Calculated properties

PhSH adsorbed on amorphous SiO2 with 4.1 OH per nm², adsorbed without dissociation, 0.69/nm² by HSE06-D3//r2SCAN+rVV10 (remark: the same calculation in r2SCAN+rVV10 missed its lab check; one small patch, and a learned potential made the glass; the surface is metastable, as it has a lower form) => adsorbate binding energy Eb (more negative = stronger binding) -1.11 eV